Computed values

formula & system & method & remark & result \\
\hline
a-InZnO (In:Zn = 1:2) & O atom (of a hydroxyl; neighbours In at 2.10 Å (which has 6 O), Zn at 2.11 Å (4 O), Zn at 2.43 Å (5 O); H at 0.968 Å; 0.97 Å from the defect) at interstitial H (charge +1; as a hydroxyl; nearest metals Zn at 2.5 Å, In at 2.6 Å, Zn at 2.6 Å, Zn at 2.6 Å and In at 3.0 Å), broadening of 1 eV, energy axis shifted so the ZnO peak matches experiment & r2SCAN with a full core hole & such values missed their lab check; a learned potential made the glass; includes a lasting rearrangement of the glass & oxygen K-edge XAS onset (0.25 Mb cross-section threshold) 533.14 eV; O K-edge XAS centroid (528–548 eV) 539.33 eV; location of the 1st of 3 maxima in the O K-edge absorption cross-section 535.3 eV; O K-edge XAS peak position (peak 2 of 3) 539.3 eV; O K-edge absorption peak energy (3rd of 3 peaks) 542.4 eV \\
low-density a-InGaZnO$_{4}$ model with ρ = 5.53 g·cm⁻³ & O atom (neighbours Ga at 1.80 Å (which has 4 O), In at 2.13 Å (5 O), In at 2.20 Å (5 O); 2.74 Å from the defect) at an O vacancy (charge 0; the missing O was bonded to 2 In and 2 Ga; nearest metals Ga at 1.8 Å, In at 1.9 Å, Ga at 2.4 Å, In at 2.6 Å and Ga at 3.4 Å), broadening of 1 eV, energy axis shifted so the ZnO peak matches experiment & LAK with a full core hole on r2SCAN geometries & such values missed their lab check; a learned potential made the glass & oxygen K-edge XAS onset (0.25 Mb cross-section threshold) 531.96 eV; O K-edge XAS centroid (528–548 eV) 538.22 eV; location of the 1st of 3 maxima in the O K-edge absorption cross-section 533.1 eV; O K-edge XAS peak position (peak 2 of 3) 535.7 eV; O K-edge absorption peak energy (3rd of 3 peaks) 543.9 eV \\
amorphous In-Ga-Zn-O (In:Ga:Zn = 5:1:3) & O atom (neighbours Zn at 1.90 Å (which has 4 O), Zn at 1.94 Å (4 O), Zn at 1.95 Å (4 O), In at 2.64 Å (6 O)), quenched, defect-free, sample ID 6, 1 eV broadening applied, energy calibrant: measured ZnO peak & r2SCAN with half a core hole & such values missed their lab check; a learned potential made the glass & oxygen K-edge XAS onset (0.25 Mb cross-section threshold) 531.80 eV; O K-edge XAS centroid (528–548 eV) 538.67 eV; location of the 1st of 3 maxima in the O K-edge absorption cross-section 533.6 eV; O K-edge XAS peak position (peak 2 of 3) 536.4 eV; O K-edge absorption peak energy (3rd of 3 peaks) 545.3 eV \\
amorphous In-Ga-Zn-O (In:Ga:Zn = 2:1:3) & O atom (neighbours Zn at 1.83 Å (which has 3 O), Zn at 1.96 Å (4 O), Zn at 2.02 Å (4 O), In at 2.40 Å (6 O); 2.82 Å from the defect) at an O vacancy (charge +2; the missing O was bonded to 1 Ga and 3 Zn; nearest metals Zn at 2.2 Å, Ga at 2.2 Å, Zn at 2.2 Å, Zn at 2.6 Å and Ga at 3.2 Å), broadening of 1 eV, energy axis shifted so the ZnO peak matches experiment & r2SCAN with half a core hole & such values missed their lab check; a learned potential made the glass; includes a lasting rearrangement of the glass & oxygen K-edge XAS onset (0.25 Mb cross-section threshold) 531.53 eV; O K-edge XAS centroid (528–548 eV) 538.65 eV; location of the 1st of 4 maxima in the O K-edge absorption cross-section 533.8 eV; O K-edge XAS peak position (peak 2 of 4) 535.5 eV; O K-edge absorption peak energy (3rd of 4 peaks) 540.9 eV; photon energy of the 4th of 4 absorption maxima at the oxygen K edge 545.9 eV \\
amorphous In2O3 & O atom (neighbours In at 2.16 Å (which has 6 O), In at 2.17 Å (6 O), In at 2.29 Å (6 O), In at 2.32 Å (6 O), In at 2.53 Å (6 O)), defect-free, quenched sample 5, 1 eV broadening, energy scale calibrated to ZnO's measured peak & r2SCAN with half a core hole & such values missed their lab check; a learned potential made the glass & oxygen K-edge XAS onset (0.25 Mb cross-section threshold) 531.46 eV; O K-edge XAS centroid (528–548 eV) 538.42 eV; location of the 1st of 2 maxima in the O K-edge absorption cross-section 533.6 eV; O K-edge XAS peak position (peak 2 of 2) 538.9 eV \\
a-GaZnO (Ga:Zn = 1:2) & O atom (neighbours Ga at 1.80 Å (which has 4 O), Zn at 1.88 Å (4 O), Zn at 1.93 Å (5 O)), quenched, defect-free, sample ID 2, 1 eV broadening applied, energy calibrant: measured ZnO peak & r2SCAN with half a core hole & such values missed their lab check; a learned potential made the glass & oxygen K-edge XAS onset (0.25 Mb cross-section threshold) 532.49 eV; O K-edge XAS centroid (528–548 eV) 539.25 eV; E$_{peak}$ of the O K-edge absorption (single peak) 537.0 eV \\
amorphous In-Ga-Zn-O (In:Ga:Zn = 1:3:2) & O atom (neighbours Ga at 1.83 Å (which has 4 O), Ga at 1.85 Å (4 O), Zn at 1.96 Å (4 O)), quenched, defect-free, sample ID 7, 1 eV broadening applied, energy calibrant: measured ZnO peak & r2SCAN with a full core hole & such values missed their lab check; a learned potential made the glass & oxygen K-edge XAS onset (0.25 Mb cross-section threshold) 532.89 eV; O K-edge XAS centroid (528–548 eV) 538.72 eV; location of the 1st of 2 maxima in the O K-edge absorption cross-section 535.3 eV; O K-edge XAS peak position (peak 2 of 2) 537.9 eV \\
amorphous Ga-Zn oxide (Ga:Zn = 2:1) & O atom (neighbours Ga at 1.84 Å (which has 4 O), Ga at 1.87 Å (4 O), Ga at 1.88 Å (4 O)), defect-free, quenched sample 1, 1 eV broadening, energy scale calibrated to ZnO's measured peak & r2SCAN with half a core hole & such values missed their lab check; a learned potential made the glass & oxygen K-edge XAS onset (0.25 Mb cross-section threshold) 533.54 eV; O K-edge XAS centroid (528–548 eV) 539.45 eV; location of the 1st of 3 maxima in the O K-edge absorption cross-section 536.1 eV; O K-edge XAS peak position (peak 2 of 3) 538.8 eV; O K-edge absorption peak energy (3rd of 3 peaks) 547.0 eV \\
amorphous Ga-Zn oxide (Ga:Zn = 5:1) & O atom (neighbours Ga at 1.89 Å (which has 5 O), Ga at 1.90 Å (5 O), Zn at 1.90 Å (5 O)), defect-free, quenched sample 2, 1 eV broadening, energy scale calibrated to ZnO's measured peak & r2SCAN with a full core hole & such values missed their lab check; a learned potential made the glass & oxygen K-edge XAS onset (0.25 Mb cross-section threshold) 532.13 eV; O K-edge XAS centroid (528–548 eV) 539.24 eV; location of the 1st of 4 maxima in the O K-edge absorption cross-section 534.3 eV; O K-edge XAS peak position (peak 2 of 4) 537.1 eV; O K-edge absorption peak energy (3rd of 4 peaks) 541.3 eV; photon energy of the 4th of 4 absorption maxima at the oxygen K edge 545.4 eV \\
amorphous In-Ga oxide (In:Ga = 2:1) & O atom (neighbours In at 2.16 Å (which has 5 O), In at 2.21 Å (6 O), In at 2.22 Å (6 O), In at 2.31 Å (5 O)), defect-free, quenched sample 3, 1 eV broadening, energy scale calibrated to ZnO's measured peak & r2SCAN with half a core hole & such values missed their lab check; a learned potential made the glass & oxygen K-edge XAS onset (0.25 Mb cross-section threshold) 531.49 eV; O K-edge XAS centroid (528–548 eV) 538.14 eV; location of the 1st of 3 maxima in the O K-edge absorption cross-section 533.2 eV; O K-edge XAS peak position (peak 2 of 3) 538.4 eV; O K-edge absorption peak energy (3rd of 3 peaks) 546.2 eV \\
amorphous In-Ga-Zn-O (In:Ga:Zn = 2:3:1) & O atom (neighbours Ga at 1.86 Å (which has 4 O), Ga at 1.91 Å (4 O), In at 2.13 Å (5 O)), defect-free cell from quench 7, reconstructed into a lower-energy geometry, 1 eV spectral smearing, energy scale anchored to the experimental peak of ZnO & r2SCAN with a full core hole & such values missed their lab check; a learned potential made the glass & oxygen K-edge XAS onset (0.25 Mb cross-section threshold) 532.68 eV; O K-edge XAS centroid (528–548 eV) 538.50 eV; location of the 1st of 4 maxima in the O K-edge absorption cross-section 534.5 eV; O K-edge XAS peak position (peak 2 of 4) 536.1 eV; O K-edge absorption peak energy (3rd of 4 peaks) 541.9 eV; photon energy of the 4th of 4 absorption maxima at the oxygen K edge 547.0 eV \\
amorphous In-Ga-Zn oxide (In:Ga:Zn = 1:4:1) & O atom (neighbours Ga at 1.81 Å (which has 4 O), Ga at 1.92 Å (5 O), In at 2.15 Å (6 O)), defect-free, quenched sample 6, 1 eV broadening, energy scale calibrated to ZnO's measured peak & r2SCAN with half a core hole & such values missed their lab check; a learned potential made the glass & oxygen K-edge XAS onset (0.25 Mb cross-section threshold) 532.27 eV; O K-edge XAS centroid (528–548 eV) 539.10 eV; location of the 1st of 4 maxima in the O K-edge absorption cross-section 534.6 eV; O K-edge XAS peak position (peak 2 of 4) 537.0 eV; O K-edge absorption peak energy (3rd of 4 peaks) 539.8 eV; photon energy of the 4th of 4 absorption maxima at the oxygen K edge 542.8 eV \\
a-InZnO (In:Zn = 5:1) & O atom (neighbours In at 2.07 Å (which has 5 O), In at 2.07 Å (6 O), In at 2.26 Å (6 O), In at 2.48 Å (6 O); 2.74 Å from the defect) at an O vacancy (charge +2; the missing O was bonded to 1 In and 2 Zn; nearest metals In at 2.2 Å, Zn at 2.3 Å, Zn at 2.5 Å, In at 3.2 Å and In at 3.7 Å), broadening of 1 eV, energy axis shifted so the ZnO peak matches experiment & r2SCAN with a full core hole & such values missed their lab check; a learned potential made the glass & oxygen K-edge XAS onset (0.25 Mb cross-section threshold) 530.79 eV; O K-edge XAS centroid (528–548 eV) 538.35 eV; location of the 1st of 3 maxima in the O K-edge absorption cross-section 533.6 eV; O K-edge XAS peak position (peak 2 of 3) 540.0 eV; O K-edge absorption peak energy (3rd of 3 peaks) 546.6 eV \\
amorphous In-Ga oxide (In:Ga = 1:5) & O atom (neighbours Ga at 1.82 Å (which has 4 O), Ga at 1.86 Å (5 O), Ga at 2.10 Å (5 O); 2.21 Å from the defect) at an O vacancy (charge +2; the missing O was bonded to 3 Ga; nearest metals Ga at 2.0 Å, Ga at 2.0 Å, Ga at 2.3 Å, Ga at 2.8 Å and Ga at 3.0 Å), 1 eV broadening, energy scale calibrated to ZnO's measured peak & r2SCAN with a full core hole & such values missed their lab check; a learned potential made the glass & oxygen K-edge XAS onset (0.25 Mb cross-section threshold) 531.86 eV; O K-edge XAS centroid (528–548 eV) 539.13 eV; location of the 1st of 3 maxima in the O K-edge absorption cross-section 534.6 eV; O K-edge XAS peak position (peak 2 of 3) 538.8 eV; O K-edge absorption peak energy (3rd of 3 peaks) 545.3 eV \\
amorphous In-Zn oxide (In:Zn = 1:5) & O atom (neighbours Zn at 1.93 Å (which has 4 O), Zn at 2.04 Å (4 O), Zn at 2.07 Å (4 O), In at 2.18 Å (5 O)), defect-free, quenched sample 3, 1 eV broadening, energy scale calibrated to ZnO's measured peak & LAK with a full core hole on r2SCAN geometries & such values missed their lab check; a learned potential made the glass & oxygen K-edge XAS onset (0.25 Mb cross-section threshold) 531.30 eV; O K-edge XAS centroid (528–548 eV) 538.58 eV; location of the 1st of 5 maxima in the O K-edge absorption cross-section 532.7 eV; O K-edge XAS peak position (peak 2 of 5) 537.4 eV; O K-edge absorption peak energy (3rd of 5 peaks) 541.1 eV; photon energy of the 4th of 5 absorption maxima at the oxygen K edge 543.2 eV \\
a-GaZnO (Ga:Zn = 1:1) & mean spectrum of 8 random O atoms, quenched, defect-free, sample ID 8, 1 eV broadening applied, energy calibrant: measured ZnO peak & r2SCAN with half a core hole & such values missed their lab check; a learned potential made the glass & oxygen K-edge XAS onset (0.25 Mb cross-section threshold) 532.51 eV; O K-edge XAS centroid (528–548 eV) 538.91 eV; E$_{peak}$ of the O K-edge absorption (single peak) 535.2 eV \\
amorphous In-Ga-Zn-O (In:Ga:Zn = 3:2:1) & O atom (neighbours In at 2.06 Å (which has 5 O), In at 2.07 Å (5 O), In at 2.15 Å (6 O)), quenched, defect-free, sample ID 8, 1 eV broadening applied, energy calibrant: measured ZnO peak & r2SCAN with a full core hole & such values missed their lab check; a learned potential made the glass & oxygen K-edge XAS onset (0.25 Mb cross-section threshold) 531.17 eV; O K-edge XAS centroid (528–548 eV) 538.22 eV; location of the 1st of 4 maxima in the O K-edge absorption cross-section 532.5 eV; O K-edge XAS peak position (peak 2 of 4) 535.4 eV; O K-edge absorption peak energy (3rd of 4 peaks) 539.5 eV; photon energy of the 4th of 4 absorption maxima at the oxygen K edge 546.9 eV \\
a-GaZnO (Ga:Zn = 1:5) & O atom (neighbours Zn at 1.96 Å (which has 4 O), Zn at 2.03 Å (4 O), Zn at 2.05 Å (4 O), Zn at 2.10 Å (4 O)), quenched, defect-free, sample ID 2, 1 eV broadening applied, energy calibrant: measured ZnO peak & LAK with a full core hole on r2SCAN geometries & such values missed their lab check; a learned potential made the glass & oxygen K-edge XAS onset (0.25 Mb cross-section threshold) 531.60 eV; O K-edge XAS centroid (528–548 eV) 538.34 eV; location of the 1st of 2 maxima in the O K-edge absorption cross-section 533.6 eV; O K-edge XAS peak position (peak 2 of 2) 537.4 eV \\
amorphous Ga2O3 & O atom (neighbours Ga at 1.75 Å (which has 3 O), Ga at 1.81 Å (4 O); 2.66 Å from the defect) at an O vacancy (charge +2; the missing O was bonded to 3 Ga; nearest metals Ga at 2.4 Å, Ga at 2.5 Å, Ga at 2.7 Å, Ga at 3.1 Å and Ga at 3.7 Å), 1 eV broadening, energy scale calibrated to ZnO's measured peak & r2SCAN with half a core hole & such values missed their lab check; a learned potential made the glass; includes a lasting rearrangement of the glass & oxygen K-edge XAS onset (0.25 Mb cross-section threshold) 530.69 eV; O K-edge XAS centroid (528–548 eV) 538.78 eV; location of the 1st of 5 maxima in the O K-edge absorption cross-section 531.5 eV; O K-edge XAS peak position (peak 2 of 5) 533.2 eV; O K-edge absorption peak energy (3rd of 5 peaks) 538.2 eV; photon energy of the 4th of 5 absorption maxima at the oxygen K edge 540.9 eV \\
amorphous In-Ga-Zn oxide (In:Ga:Zn = 1:1:4) & O atom (neighbours Zn at 1.92 Å (which has 4 O), Zn at 1.97 Å (4 O), Zn at 2.03 Å (3 O), Zn at 2.04 Å (4 O); 3.44 Å from the defect) at an O vacancy (charge 0; the missing O was bonded to 4 Zn; nearest metals Zn at 1.6 Å, Zn at 1.9 Å, Zn at 1.9 Å, Zn at 3.0 Å and In at 3.6 Å), 1 eV broadening, energy scale calibrated to ZnO's measured peak & LAK with a full core hole on r2SCAN geometries & such values missed their lab check; a learned potential made the glass & oxygen K-edge XAS onset (0.25 Mb cross-section threshold) 531.94 eV; O K-edge XAS centroid (528–548 eV) 538.28 eV; location of the 1st of 2 maxima in the O K-edge absorption cross-section 535.8 eV; O K-edge XAS peak position (peak 2 of 2) 545.4 eV \\
amorphous In-Ga-Zn oxide (In:Ga:Zn = 5:1:6) & O atom (neighbours Ga at 1.90 Å (which has 4 O), Zn at 2.07 Å (4 O), Zn at 2.19 Å (4 O), In at 2.28 Å (5 O)), defect-free, quenched sample 5, 1 eV broadening, energy scale calibrated to ZnO's measured peak & r2SCAN with half a core hole & such values missed their lab check; a learned potential made the glass & oxygen K-edge XAS onset (0.25 Mb cross-section threshold) 531.64 eV; O K-edge XAS centroid (528–548 eV) 538.28 eV; E$_{peak}$ of the O K-edge absorption (single peak) 537.5 eV \\
amorphous In-Ga-Zn-O (In:Ga:Zn = 1:3:6) & O atom (neighbours Ga at 1.80 Å (which has 4 O), Zn at 1.91 Å (4 O), Zn at 1.92 Å (4 O)), quenched, defect-free, sample ID 6, 1 eV broadening applied, energy calibrant: measured ZnO peak & LAK with a full core hole on r2SCAN geometries & such values missed their lab check; a learned potential made the glass & oxygen K-edge XAS onset (0.25 Mb cross-section threshold) 532.28 eV; O K-edge XAS centroid (528–548 eV) 538.68 eV; location of the 1st of 4 maxima in the O K-edge absorption cross-section 534.0 eV; O K-edge XAS peak position (peak 2 of 4) 536.3 eV; O K-edge absorption peak energy (3rd of 4 peaks) 540.0 eV; photon energy of the 4th of 4 absorption maxima at the oxygen K edge 547.1 eV \\
amorphous In-Ga-Zn-O (In:Ga:Zn = 1:1:2) & O atom (neighbours Ga at 1.88 Å (which has 4 O), Zn at 2.06 Å (4 O), In at 2.15 Å (6 O), In at 2.44 Å (6 O)), quenched, defect-free, sample ID 5, 1 eV broadening applied, energy calibrant: measured ZnO peak & r2SCAN with half a core hole & such values missed their lab check; a learned potential made the glass & oxygen K-edge XAS onset (0.25 Mb cross-section threshold) 532.11 eV; O K-edge XAS centroid (528–548 eV) 538.46 eV; location of the 1st of 3 maxima in the O K-edge absorption cross-section 534.3 eV; O K-edge XAS peak position (peak 2 of 3) 537.8 eV; O K-edge absorption peak energy (3rd of 3 peaks) 543.1 eV \\
amorphous In-Zn oxide (In:Zn = 1:3) & O atom (of a hydroxyl; neighbours Zn at 1.94 Å (which has 4 O), In at 2.07 Å (6 O); H at 1.001 Å; 1.0 Å from the defect) at interstitial H (charge +1; as a hydroxyl; nearest metals Zn at 2.4 Å, Zn at 2.5 Å, In at 2.6 Å, In at 2.9 Å and Zn at 2.9 Å), 1 eV broadening, energy scale calibrated to ZnO's measured peak & r2SCAN with half a core hole & such values missed their lab check; a learned potential made the glass; includes a lasting rearrangement of the glass & oxygen K-edge XAS onset (0.25 Mb cross-section threshold) 533.19 eV; O K-edge XAS centroid (528–548 eV) 540.22 eV; E$_{peak}$ of the O K-edge absorption (single peak) 541.2 eV \\
amorphous In-Ga-Zn-O (In:Ga:Zn = 4:2:3) & O atom (neighbours Ga at 1.87 Å (which has 5 O), Zn at 1.97 Å (4 O), In at 2.11 Å (6 O); 3.07 Å from the defect) at an O vacancy (charge 0; the missing O was bonded to 1 In, 1 Ga and 1 Zn; nearest metals In at 1.4 Å, Zn at 1.9 Å, Zn at 2.7 Å, Ga at 3.1 Å and In at 3.4 Å), broadening of 1 eV, energy axis shifted so the ZnO peak matches experiment & LAK with a full core hole on r2SCAN geometries & such values missed their lab check; a learned potential made the glass & oxygen K-edge XAS onset (0.25 Mb cross-section threshold) 531.60 eV; O K-edge XAS centroid (528–548 eV) 538.97 eV; location of the 1st of 3 maxima in the O K-edge absorption cross-section 533.5 eV; O K-edge XAS peak position (peak 2 of 3) 541.1 eV; O K-edge absorption peak energy (3rd of 3 peaks) 543.0 eV \\
amorphous In-Ga-Zn oxide (In:Ga:Zn = 2:1:1) & O atom (neighbours Ga at 1.90 Å (which has 4 O), In at 2.11 Å (5 O), In at 2.21 Å (6 O), Zn at 2.25 Å (5 O); 3.72 Å from the defect) at an O vacancy (charge 0; the missing O was bonded to 2 In, 1 Ga and 1 Zn; nearest metals Ga at 2.2 Å, Zn at 2.2 Å, In at 2.3 Å, In at 2.6 Å and In at 3.0 Å), 1 eV broadening, energy scale calibrated to ZnO's measured peak & r2SCAN with half a core hole & such values missed their lab check; a learned potential made the glass; includes a lasting rearrangement of the glass & oxygen K-edge XAS onset (0.25 Mb cross-section threshold) 532.05 eV; O K-edge XAS centroid (528–548 eV) 538.52 eV; location of the 1st of 3 maxima in the O K-edge absorption cross-section 536.2 eV; O K-edge XAS peak position (peak 2 of 3) 537.7 eV; O K-edge absorption peak energy (3rd of 3 peaks) 542.4 eV \\
a-InGaO (In:Ga = 1:2) & O atom (neighbours Ga at 1.79 Å (which has 4 O), Ga at 1.97 Å (5 O), In at 2.11 Å (6 O)), quenched, defect-free, sample ID 7, 1 eV broadening applied, energy calibrant: measured ZnO peak & LAK with a full core hole on r2SCAN geometries & such values missed their lab check; a learned potential made the glass & oxygen K-edge XAS onset (0.25 Mb cross-section threshold) 532.29 eV; O K-edge XAS centroid (528–548 eV) 538.74 eV; location of the 1st of 4 maxima in the O K-edge absorption cross-section 534.0 eV; O K-edge XAS peak position (peak 2 of 4) 535.8 eV; O K-edge absorption peak energy (3rd of 4 peaks) 540.4 eV; photon energy of the 4th of 4 absorption maxima at the oxygen K edge 544.7 eV \\
amorphous In-Ga-Zn-O (In:Ga:Zn = 3:1:2) & O atom (neighbours Ga at 1.89 Å (which has 5 O), In at 2.14 Å (6 O), In at 2.21 Å (6 O), In at 2.37 Å (5 O)), quenched, defect-free, sample ID 7, 1 eV broadening applied, energy calibrant: measured ZnO peak & r2SCAN with a full core hole & such values missed their lab check; a learned potential made the glass & oxygen K-edge XAS onset (0.25 Mb cross-section threshold) 531.86 eV; O K-edge XAS centroid (528–548 eV) 538.57 eV; location of the 1st of 3 maxima in the O K-edge absorption cross-section 533.8 eV; O K-edge XAS peak position (peak 2 of 3) 536.0 eV; O K-edge absorption peak energy (3rd of 3 peaks) 538.8 eV \\
amorphous In-Ga-Zn-O (In:Ga:Zn = 1:2:1) & O atom (of a hydroxyl; neighbours Ga at 1.89 Å (which has 4 O), In at 2.23 Å (6 O); H at 0.975 Å; 0.98 Å from the defect) at interstitial H (charge +1; as a hydroxyl; nearest metals Ga at 2.5 Å, In at 2.7 Å, In at 3.0 Å, Zn at 3.0 Å and Ga at 3.1 Å), broadening of 1 eV, energy axis shifted so the ZnO peak matches experiment & LAK with a full core hole on r2SCAN geometries & such values missed their lab check; a learned potential made the glass & oxygen K-edge XAS onset (0.25 Mb cross-section threshold) 534.07 eV; O K-edge XAS centroid (528–548 eV) 539.38 eV; location of the 1st of 3 maxima in the O K-edge absorption cross-section 536.6 eV; O K-edge XAS peak position (peak 2 of 3) 539.3 eV; O K-edge absorption peak energy (3rd of 3 peaks) 545.1 eV \\